DFT results

1. ScFe2SiC (Cmcm): r2SCAN meta-GGA magnetic moment 0.00 μB/atom
2. orthorhombic ScB₃ (scandium boride) (#51): r2SCAN meta-GGA magnetic moment 0.00 μB/atom